1. amorphous As26Ge20Se54: r²SCAN+rVV10 (remark: a learned potential made the glass; its conductivities tend to be high) glass-limit thermal conductivity at room temperature from Cahill's formula 0.28 W/m-K, high-T Cahill-Watson-Pohl minimum thermal conductivity 0.28 W/m-K, speed of sound (longitudinal) 2.31 km s⁻¹, v<sub>T</sub> 1.28 km s⁻¹